Calculated properties

DD-PBE0 on HSE06 geometries predicts that a tin atom occupying a hafnium lattice site paired with a titanium atom occupying a hafnium lattice site in monoclinic HfO2 in P21/c (charge -1, spin 1/2, about C1 symmetry, nucleus: O with 3 Hf at 2.11 to 2.22 Å and 1 Ti at 2.19 Å, 2.19 Å from the atom with the most spin) (remark: the sign means little, as η is near 1) has a ¹⁷O nuclear quadrupole coupling e²Qq/h of 0.63 MHz.
ωB97X-D3(BJ) gives the AlF2 + GeH3F abstraction channel of the gas-phase AlF3 + GeH3 reaction an internuclear separation of the reacting Al–F bond in the first reactant of 1.64 angstrom, an Al-F Mayer BO (reacting bond, reactant 1) of 1.15 and a Hirshfeld stockholder charge of the first reactant's aluminum atom of 0.86 e.
ωB97M-V/SMD//B3LYP-D4 gives the third TS in the aqueous-phase cleavage of the Si-N bond of Si(NH2)3-N(CH3)SiH3 (a cluster model of SiCN) by HF accompanied by H3O⁺ (3 further explicit waters, etchant at 1 mol/L, its parts already together, associative path; at this point: 2 H transfers) a Wiberg bond index of the Si–N bond to the leaving group of 0.76.
binary-encounter-Bethe (BEB) theory on Hartree-Fock orbitals with an ωB97M-V threshold gives gaseous AsH2(hmds) (name: (bis(trimethylsilyl)amino)arsine) (remark: not checked against measurements) an electron energy at the peak of the ionisation cross section of 70 eV.